Computed values

With r2SCAN meta-GGA, we obtain for K₃Na₂LiTeO₆ (space group Cc) a calculated min. direct gap (incl. SOC) of 3.14 eV.
Calculations on LiAcAsH (space group P4/nmm) with r2SCAN meta-GGA yield a calculated min. direct gap (incl. SOC) of 0.89 eV.
Calculations on Li₂MoO₃(TeO₃) (space group P2₁/c) with r2SCAN meta-GGA yield a calculated min. direct gap (incl. SOC) of 3.42 eV.
With r2SCAN meta-GGA, we obtain for Tl₃HgCd₂F₉ (space group P3̄m1) a calculated min. direct gap (incl. SOC) of 3.60 eV.
With r2SCAN meta-GGA, we obtain for Hf(SeO3)2 (space group P21/c) a calculated min. direct gap (incl. SOC) of 4.64 eV.
Calculations on K₂HgBr₂F₂ (space group I4/mmm) with r2SCAN+rVV10 yield a calculated min. direct gap (incl. SOC) of 2.96 eV.
With r2SCAN+rVV10, we obtain for PbGeS₃ (space group P2₁/c) a calculated min. direct gap (incl. SOC) of 2.18 eV. Experimentally, it has a band gap of 2.4 eV (monoclinic).
With r2SCAN+rVV10, we obtain for La₄N₂Te₂Se (space group C2/m) a calculated min. direct gap (incl. SOC) of 0.87 eV.
With r2SCAN meta-GGA, we obtain for IrNb₃(PO₄)₆ (space group R3) a calculated min. direct gap (incl. SOC) of 0.91 eV.
With r2SCAN meta-GGA, we obtain for Li₂SbBS₄ (space group Pmn2₁) a calculated min. direct gap (incl. SOC) of 1.72 eV.
Calculations on Ba2AlTeO6 (space group R-3m) with r2SCAN meta-GGA yield a calculated min. direct gap (incl. SOC) of 3.18 eV.
With r2SCAN meta-GGA, we obtain for Bi₂MgO₄ (space group P4₂/mbc) a calculated min. direct gap (incl. SOC) of 2.66 eV.